Simulation summary

monoclinic Bi2O7Si2(110) slab [C2/m, No. 12], 5.6 Å film / SG4 (remark: doubtful: it includes the strain energy of another functional's geometry) / γ_surf: 0.68 J m⁻²
tetragonal AsTiV(100) slab [P4/nmm, No. 129], 8.9 Å film / r2SCAN+D3(BJ)+SOC / WF: 3.98 eV
Sc2BiSe [R3m], (11-20) surface, 7.8 Å film / DFT-PBEsol / density of electronic states g(E) within roughly 0.2 eV on either side of the Fermi level: 0.542 states/eV per atom
orthorhombic Co6Fe5Ga [Immm, No. 71], neutral Fe monovacancy (V_Fe) (site 1 of 3), 24-atom cell, from the pure elements / DFT-PBEsol / E_f: 2.00 eV
rhombohedral AuClCsRb(11-20) slab [R3m, No. 160], 12.0 Å film / vdW-DF-cx / ionization potential: 4.12 eV
RbMnP [P4/nmm] / DFT (r2SCAN) / ΔE_f: -0.46 eV atom⁻¹
rhombohedral As3Cd4Na [R-3m, No. 166], Ga atom occupying a Cd lattice site (Ga_Cd) (4-fold site), 1 in 16 / DFT-PBEsol / substitutional energy: 0.15 eV
tetragonal Hf2NiSi2 [P4/mbm, No. 127], neutral Ni monovacancy (V_Ni), 30-atom cell, from the pure elements / BLYP (remark: doubtful: it includes the strain energy of another functional's geometry) / E_f: 2.29 eV
tetragonal AsSb2Sn3 [I4/mmm, No. 139] / DFT-PBEsol / density of electronic states g(E) within roughly 0.4 eV on either side of the Fermi level: 0.464 states/eV per atom
hexagonal Ga6LaNiPt3 [P-6m2, No. 187] / DFT (r2SCAN) / crystal density: 10.91 g/cc / average nearest-neighbour interatomic distance: 2.574 Å / unit-cell parameter a: 7.287 Å / c lattice constant: 3.976 Å / mean interatomic distance between platinum and its 8 nearest neighbouring atoms: 2.674 Å / mean interatomic distance between nickel and its 8 nearest neighbouring atoms: 2.509 Å
trigonal AlCuMg3PdY3 [P3, No. 143] / DFT (r2SCAN) / unit-cell parameter a: 7.559 Å / c lattice constant: 4.046 Å
tetragonal Al3CoRu2(100) slab [P4/nmm, No. 129], 10.4 Å film / DFT (r2SCAN) / density of electronic states g(E) within roughly 0.2 eV on either side of the Fermi level: 0.711 states/eV per atom